DFT results

La2NTeF (space group C2/m)
functional: r²SCAN
average Te-site bond length (5 nearest neighbors): 3.402 Å